LaYO3 (P3m1); GGA-PBEsol; length of lattice vector a: 3.779 angstrom; lattice parameter c: 5.913 angstrom; density: 6.263 g/cm3; mean nearest-neighbour (NN) spacing: 2.305 angstrom; shortest bond length from La to its first coordination sphere: 2.326 angstrom; first-shell La bond distance (max.): 2.582 angstrom